{"formula": "VMo3Ga2C2", "sg": "P3m1", "case": "neutral gallium antisite on the vanadium site, 32 atoms per supercell", "xc": "DFT-PBEsol", "density of states within about 0.4 eV of the Fermi level [states/eV per atom]": 0.563}
{"formula": "Mg2La3Ag", "sg": "C2/m", "case": "zirconium on the lanthanum site (next to 4 Ag, 6 La and 4 Mg), 1 of 12 replaced", "xc": "r2SCAN+SOC", "density of states within about 0.4 eV of the Fermi level [states/eV per atom]": 0.997}
{"formula": "VMnFeCo", "sg": "F-43m", "case": "magnesium on the manganese site, 1 of 8 replaced", "xc": "DFT-r2SCAN", "remark": "doubtful", "density of states within about 0.4 eV of the Fermi level [states/eV per atom]": 0.381, "spin polarisation near the Fermi level [%]": 31.61, "net spin moment of the cell [μB]": 35.02, "largest spin moment on one atom [μB]": 3.144}
{"formula": "Pt3Ir2Al", "sg": "Cmmm", "xc": "r2SCAN+rVV10", "density of states within about 0.4 eV of the Fermi level [states/eV per atom]": 0.967}
{"formula": "VRh", "sg": "Cmmm", "xc": "DFT-PBEsol", "density of states within about 0.4 eV of the Fermi level [states/eV per atom]": 0.916}
{"formula": "LaPtSn", "sg": "P31m", "case": "neutral tin-site vacancy, 27 atoms per supercell", "xc": "DFT-PBEsol", "density of states within about 0.4 eV of the Fermi level [states/eV per atom]": 0.462}
{"formula": "CrPt7", "sg": "Fm-3m", "case": "iron on the chromium site, 1 of 4 replaced", "xc": "HSE03", "density of states within about 0.4 eV of the Fermi level [states/eV per atom]": 0.796, "spin polarisation near the Fermi level [%]": -4.61, "net spin moment of the cell [μB]": 25.23, "largest spin moment on one atom [μB]": 3.871}
{"formula": "HfZr3Sb2P2", "sg": "P3m1", "xc": "r2SCAN+SOC", "density of states within about 0.4 eV of the Fermi level [states/eV per atom]": 0.283}
{"formula": "Ni6InSn", "sg": "P-6m2", "case": "neutral nickel-site vacancy (site 2 of 2), 24 atoms per supercell", "xc": "DFT-HSE06", "density of states within about 0.4 eV of the Fermi level [states/eV per atom]": 0.525}
{"formula": "Ti5Al2N3", "sg": "R-3m", "case": "Zr substituting for Ti (site 2 of 3), 1 in 20", "xc": "DFT-r2SCAN", "density of states within about 0.4 eV of the Fermi level [states/eV per atom]": 0.437}
{"formula": "B2 NiAl", "sg": "Pm-3m", "case": "Ru substituting for Ni, 1 in 16", "xc": "PBEsol+SOC", "density of states within about 0.4 eV of the Fermi level [states/eV per atom]": 0.448}
{"formula": "Pt4In", "sg": "C2/c", "case": "cadmium on the indium site, 1 of 6 replaced", "xc": "r2SCAN+SOC", "density of states within about 0.4 eV of the Fermi level [states/eV per atom]": 0.626}
{"formula": "Ti5CuSb2", "sg": "C2/c", "case": "zinc on the copper site, 1 of 4 replaced", "xc": "DFT-PBEsol", "density of states within about 0.4 eV of the Fermi level [states/eV per atom]": 1.120}
{"formula": "gamma-TiAl", "case": "ruthenium on the titanium site, 1 of 16 replaced", "xc": "DFT-HSE06", "density of states within about 0.4 eV of the Fermi level [states/eV per atom]": 0.557}
{"formula": "Fe11RuSi2", "sg": "Pm", "case": "middle pair", "xc": "DFT-PBEsol", "density of states within about 0.4 eV of the Fermi level [states/eV per atom]": 0.909, "spin polarisation near the Fermi level [%]": 21.60, "net spin moment of the cell [μB]": 45.96, "largest spin moment on one atom [μB]": 2.431, "interaction energy of the pair (negative for attraction) [eV]": 0.018}
{"formula": "BaAgO2", "sg": "P4/mmm", "case": "calcium on the barium site, 25% Ca-doped", "xc": "v2-sregTM", "density of states within about 0.4 eV of the Fermi level [states/eV per atom]": 0.178}
{"formula": "HfTiIr2Co2Zn2", "sg": "P-4m2", "xc": "BEEF-vdW", "remark": "doubtful: the average over energy may be far from the value at the Fermi level itself, and can even change the other way", "density of states within about 0.4 eV of the Fermi level [states/eV per atom]": 0.409}
{"formula": "Sc3In5", "sg": "Cmmm", "case": "gallium on the indium site (site 3 of 3), 1 of 20 replaced", "xc": "optPBE-vdW", "density of states within about 0.4 eV of the Fermi level [states/eV per atom]": 0.650}
{"formula": "WCu4", "sg": "Pm", "xc": "r2SCAN+D3(BJ)-ATM", "density of states within about 0.4 eV of the Fermi level [states/eV per atom]": 0.568}
{"formula": "Y8Te", "sg": "P-62m", "xc": "mBEEF", "density of states within about 0.4 eV of the Fermi level [states/eV per atom]": 1.067}
{"formula": "Nb3N2", "sg": "R-3c", "case": "neutral nitrogen-site vacancy, 40 atoms per supercell", "xc": "HSE12s", "density of states within about 0.4 eV of the Fermi level [states/eV per atom]": 0.358}
{"formula": "Y2AgZn3Ga4", "sg": "P-4m2", "xc": "DFT-r2SCAN", "density of states within about 0.4 eV of the Fermi level [states/eV per atom]": 0.324}
{"formula": "VRuRh4", "sg": "P2/m", "xc": "DFT-PBEsol", "density of states within about 0.4 eV of the Fermi level [states/eV per atom]": 1.014, "shear modulus (Hill average) [GPa]": 163.7, "Young's modulus (Hill average) [GPa]": 413.5, "Poisson's ratio (Hill average)": 0.263, "longitudinal speed of sound in a polycrystal [km/s]": 6.594, "transverse speed of sound in a polycrystal [km/s]": 3.740}
{"formula": "Ag4Zn8Ga", "sg": "Pmm2", "case": "cadmium on the silver site (site 3 of 4), 12.5% Cd-doped", "xc": "DFT-PBEsol", "density of states within about 0.4 eV of the Fermi level [states/eV per atom]": 0.267}
{"formula": "La2Pt4Al3Si", "sg": "P-4m2", "case": "gold on the platinum site (site 1 of 3), 1 of 16 replaced", "xc": "WC", "density of states within about 0.4 eV of the Fermi level [states/eV per atom]": 0.599}
{"formula": "TaTi3C4", "sg": "Cmmm", "case": "neutral Ta vacancy, 48-atom cell", "xc": "DFT-PBEsol", "density of states within about 0.4 eV of the Fermi level [states/eV per atom]": 0.238}
{"formula": "Mn4AlGe", "sg": "Pmc2_1", "case": "zinc on the aluminum site, 1 of 4 replaced", "xc": "DFT-PBEsol", "remark": "doubtful: it relaxed to a cell whose proportions differ from the given one's by over 8%", "density of states within about 0.4 eV of the Fermi level [states/eV per atom]": 0.953, "spin polarisation near the Fermi level [%]": 19.32, "net spin moment of the cell [μB]": 28.3, "largest spin moment on one atom [μB]": 2.008}
{"formula": "WRu3CoSi5", "sg": "P4mm", "case": "Cu substituting for Ru (next to 1 Co, 4 Ru, 8 Si and 1 W), 1 in 12", "xc": "DFT-HSE06", "density of states within about 0.4 eV of the Fermi level [states/eV per atom]": 0.325}
{"formula": "PdPt3Cu4", "sg": "Im-3m", "xc": "DFT-PBEsol", "remark": "doubtful: the average over energy may be far from the value at the Fermi level itself, and can even change the other way", "density of states within about 0.4 eV of the Fermi level [states/eV per atom]": 1.174}
{"formula": "PtSeTe", "sg": "C2/m", "case": "In substituting for Pt (next to 6 Se), 8.33% In", "xc": "r2SCAN+D3(BJ)", "density of states within about 0.4 eV of the Fermi level [states/eV per atom]": 0.264}
{"formula": "Mg3Y3CuGe2", "sg": "P-62m", "case": "neutral copper antisite on the yttrium site, 27 atoms per supercell", "xc": "DFT-r2SCAN", "density of states within about 0.4 eV of the Fermi level [states/eV per atom]": 0.296}
{"formula": "YC2", "sg": "C2/m", "case": "neutral carbon-site vacancy (next to 2 C), 24 atoms per supercell", "xc": "DFT (LDA)", "density of states within about 0.4 eV of the Fermi level [states/eV per atom]": 0.185}